At the r2SCAN level, Co3Y2Ge5 (space group Ibam) shows a shear modulus of 34 GPa and a Young's modulus of 93 GPa.